Computed values

Compound, Space group, Case, Theory, Remark, Result, lab value
amorphous oxide with a metal composition of In:Ga:Zn = 2:3:1, -, "O atom (bonded to 3 In and 1 Ga; 2.59 Å from the defect) at interstitial H (charge -1; as H on metal; nearest metals Ga at 1.9 Å, Ga at 2.0 Å, In at 2.0 Å, Zn at 2.6 Å and In at 3.3 Å)", HSE06 on r2SCAN geometries, such values missed their lab check; a learned potential made the glass; usually not the lowest form at this charge, NQCC C_Q for ¹⁷O 2.59 MHz, -
α-cristobalite SiO2(101) surface with 4.9 single silanol groups/nm², -, "reaction O-GeCl3* + H2O → O-GeCl2(OH)* + HCl (co-reactant's ligand exchange; following O-H* + GeCl4 → O-GeCl3* + HCl; the grafted Ge is bonded to one O of the surface), 1.63 nm² cell", transition-state theory on HSE06-D3(BJ)//r2SCAN+rVV10 with a CCSD(T) cluster correction, r2SCAN+rVV10 missed its lab check on barriers, "log10 of the gas-surface reaction rate per available site (s⁻¹) at a reactant partial pressure of 1 Torr and 100 °C -4.2; log10 of the gas-surface reaction rate per available site (s⁻¹) at a reactant partial pressure of 1 Torr and 200 °C -3.3; log10 of the gas-surface reaction rate per available site (s⁻¹) at a reactant partial pressure of 1 Torr and 300 °C -2.7; log10 of the gas-surface reaction rate per available site (s⁻¹) at a reactant partial pressure of 1 Torr and 400 °C -2.3; log10 k for the surface reaction of the adsorbed reactant (k in s⁻¹, 100 °C) -2.4; log10 k for the surface reaction of the adsorbed reactant (k in s⁻¹, 200 °C) 0.4", -
B on C's site with added H near the interface of SiO2 on the polar faces of 4H-SiC, -, "6.4 Å into the 4H-SiC from interface 1, the Si face, (0001), of 4H-SiC against SiO2", TASK, one site in one model; the passivant doesn't stay bonded at the defect; the same calculation in HSE06 missed its lab check, defect level (0/-2) above E_V of 4H-SiC 2.54 eV, -
adsorbed AlI on Al-terminated Ni2Al3(10-11), -, -, rev-vdW-DF2, -, d_min(Al_ads-Al_surf) 2.66 Å; length of the Al–I bond in the adsorbed state 2.54 Å, -
amorphous oxide with a metal composition of In:Ga:Zn = 2:1:3, -, "Zn atom (neighbours O at 1.94, 1.98 and 2.01 Å; H at 1.67 Å; nearest metal Zn at 2.79 Å; 1.67 Å from the defect) at an O vacancy holding one H (charge +1; as H on metal; the missing O was bonded to 1 In and 2 Zn; nearest metals Zn at 1.8 Å, In at 2.0 Å, Zn at 2.6 Å, Zn at 3.4 Å and Zn at 3.4 Å)", r2SCAN ΔSCF, "not checked against measurements; a learned potential made the glass; without the cell's charged background, about 0.2 eV higher per unit of positive charge", Zn 2p BE shift vs. mean Zn BE of the defect-free film 0.51 eV, -
"HfO2(-111) (monoclinic, chlorinated surface, 9.2 Cl/nm²)", -, "reaction Hf* + 4 Cl* + 4 CH3SH(g) → Hf vacancy + Hf(SCH3)4(g) + 4 HCl(g) at a top Hf atom (originally bonded to 4 O and 3 Cl), 1.31 nm² cell", ωB97M-V//r2SCAN+rVV10, r2SCAN+rVV10 missed its lab check on which materials etch; includes the strain of a crowded layer; may include a rearrangement of the surface, overall energy of reaction per atom etched 4.72 eV, -
polar orthorhombic (Pca21) HfO2 with Al on 6.25% of the cation sites and Ta on 6.25% of the cation sites, -, "(001) film at -2% biaxial strain, one quasi-random Hf28Al2Ta2O64 cell, uniform polarization reversal with the polar and spacer layers swapping roles", r2SCAN+rVV10, not checked against measurements, energy barrier for polarization reversal 90.1 meV per formula unit; total energy change on polarization reversal with the dopant configuration frozen 9.1 meV per formula unit; spontaneous polarization P_s (half the switched charge along c) 56.9 μC cm⁻², -
amorphous indium gallium oxide with an atomic In:Ga ratio of 2:1, -, "In atom (bonded to 5 O and 1 H; to 6 O without the defect; 2.06 Å from the defect) at an O vacancy holding one H (charge +1; as H on metal; the missing O was bonded to 2 In and 1 Ga; nearest metals Ga at 1.9 Å, In at 2.1 Å, In at 2.2 Å, In at 3.4 Å and In at 3.6 Å)", LAK on r2SCAN geometries, "such values missed their lab check, which had only other elements; a learned potential made the glass", ¹¹⁵In C_Q -210 MHz, -
bare anatase TiO2(101), -, "C atom (bonded to 3 H and O) of intact adsorbed SiMe3(OMe), coverage 0.86 per nm²", r2SCAN ΔSCF on r2SCAN+rVV10 geometries, "its lab check passed, but had no case like this", "C 1s binding energy (referenced to the vacuum level of the adsorbate-free surface, calibrated to one measured line) 291.99 eV", -
theta-Al2O3, C2/m, "Si on Al's site next to Si on Al's site, charge +1, spin 1/2, on the Al site with 4 O at a mean 1.77 Å and the Al site with 4 O at a mean 1.77 Å, about Cs symmetry, nucleus: Si with 4 O at 1.67 to 1.73 Å, part of the defect and with the most spin, mean of 2 alike", PBEsol on HSE06 geometries, this charge is never the stable one, net spin within the atom's Voronoi cell 0.249 electrons, -
cubic zinc-blende AlN with 12.5% of the cations substituted by In and 12.5% by Gd, -, "stress-free, one quasi-random Al36In6Gd6N48 cell", r2SCAN+rVV10, -, average AIM (Bader) charge of Al 2.48 e; average AIM (Bader) charge of Gd 1.85 e; average AIM (Bader) charge of In 1.48 e; average AIM (Bader) charge of N -2.28 e, -
bare (111)-oriented aluminum surface, -, "ordered monolayer of the amine C4H11N (R-NH2 → RNH2*, R = butyl), 4.15 molecules per nm², 2 per cell", optB88-vdW on rev-vdW-DF2 geometries, not checked against measurements; a thicker slab binds a little more weakly, "average reaction energy per adsorbate (uncoated surface and gas as reference, negative = favourable) -1.01 eV", -
"bare Ge(100), with buckled dimers (p(2×2))", -, "surface Ge atom (bonded to 3 Ge, and to N of the adsorbate; 0.6 Å below the adsorbate-free surface's top heavy atom; one of 2 alike) beside intact adsorbed SiH(NMe2)3, coverage 0.78 per nm²", PBEsol ΔSCF on r2SCAN+rVV10 geometries, "its lab check passed, but had no case like this; a 3p hole stands in for the 3d one", "Ge 3d5/2 binding energy (referenced to the vacuum level of the adsorbate-free surface, calibrated to one measured line) 34.24 eV; Ge 3d5/2 CLS relative to the substrate component 0.42 eV", -
Si–Ge bond oxidation in Si(GeH3)(OH)F-GeH3 (SiGe model cluster) by aqueous HO2⁻, -, "3 further explicit waters, etchant at 1 mol/L, multistep oxidation", ωB97M-V/SMD//B3LYP-D4, this method missed its lab check, Gibbs free energy change from the separated reactants to the product complex at 25 °C -486.4 kJ/mol, -
"aqueous conversion of [Ce(H2PO4)2(H2O)6]⁺ (square antiprismatic, doublet, ligand bound by 2 phosphoryl O, protonated at phosphoryl O ×4) to [Ce(H2PO4)2(H2O)5]⁺ (pentagonal bipyramidal, doublet, ligand bound by 2 phosphoryl O, protonated at phosphoryl O ×4)", -, "balanced by liquid water; ligand, in any protonation state: phosphate", PBE0-D3(BJ)/SMD//B3LYP-D4 with no outer waters, not checked against measurements, ΔG°(25 °C) 13.3 kJ/mol, -
4H-carborundum, No. 186, "Cd_Si defect, 4H polytype, charge +1, spin 3/2, on the hexagonal site of Si, about C3v symmetry, nucleus: Si with 4 C at 1.86 to 1.88 Å, 1.86 Å from the atom with the most spin, mean of 3 alike, the lower in isotropic coupling's size of 2 such", DD-PBE0 on HSE06 geometries, -, net spin within the atom's Voronoi cell 0.007 electrons, -
V_N near the Si3N4/Al0.25Ga0.75N interface on the polar faces of Al0.25Ga0.75N, -, "3.4 Å into the amorphous Si3N4 from interface 1, the metal face, (0001), of Al0.25Ga0.75N against Si3N4, total charge +1, reaction: the N vacancy + H2 → 2 H on its cations", r2SCAN, one path at one site in one model; not checked against measurements, activation barrier in the forward direction 0.76 eV; reverse activation energy 1.67 eV; ΔE_rxn -0.91 eV, -
reaction cyclo[CH2CHCHCHCHCH]* → C6H6* + H* on Si/Ti-terminated Ti5Si3(0001), -, -, harmonic transition-state theory on optB88-vdW//rev-vdW-DF2, the same calculation in rev-vdW-DF2 missed its lab check on barriers; the program warned about an electronic state, "log10 of the forward rate constant in s⁻¹ at 200 °C 8.3; log10 of the forward rate constant in s⁻¹ at 300 °C 9.3; log10 of the forward rate constant in s⁻¹ at 400 °C 9.9; lg(k_rev/s⁻¹) at 300 °C, site-normalised, unit coverages -3.5", -
an extra Mo atom in amorphous Ta3N5, -, "charge +2, Fermi level at mid-gap, mean over cells' lowest sites", HSE06 on r2SCAN geometries, not checked against measurements; a learned potential made the glass, solution energy relative to a free Mo atom -6.98 eV, -
F on O's site in amorphous In-Ga oxide (In:Ga = 1:5), -, "at an O site originally bonded to Ga at 1.84 Å, Ga at 1.84 Å, Ga at 1.92 Å", HISS, a learned potential made the glass; not checked against measurements; one site in one model; it settled at another place or with other bonds; includes a lasting rearrangement of the glass, "Fermi level, counted upwards from the conduction band minimum, at which the ion takes two electrons and parts into a neutral O vacancy and a distant ion (charge +1) 0.09 eV", -
an interstitial O2 molecule in amorphous In-Ga-Zn oxide (In:Ga:Zn = 1:3:2), -, "at a site beside a void where it rests at charge 0 as a triplet O2 molecule, with O bonded to no metal, and O bonded to no metal", HSE06, "a learned potential made the glass; not checked against measurements, and a related check on crystals missed; one site in one model", effective U parameter (correlation energy) 0.32 eV, -
one additional S atom incorporated in an amorphous TaN matrix, -, "in one cell, at the most stable site, with nearby atoms Ta 2.45, Ta 2.50, Ta 2.55, Ta 2.61, N 2.67, Ta 2.69, N 2.73, Ta 3.06 Å away, without zero-point energy", r2SCAN, "not checked against measurements; a most stable site has a host atom moved to another place, and a lower one may have been missed; a learned potential made the glass", "E_sol (most stable site, per atom, vs. triplet S2 gas) -1.82 eV", -
Co, Fm-3m, "(557) surface, unreconstructed, vicinal to (111)", RPBE on rescaled PBEsol geometries, not checked against measurements, γ_surf 2.03 J/m², "Co (Fm-3m): mean surface energy 2.282 J/m² (high temperature, near melting point)"
reaction SiH4* → SiH3* + H* on Si-terminated MnP-type RhSi(011) (axes b < a < c) precovered with 4.4 CH2CHCH2 per nm², -, 1.58 nm² cell, r2SCAN+rVV10//rev-vdW-DF2, not checked against measurements, "surface reaction energy ΔE, each adsorbate in its own cell -1.22 eV", -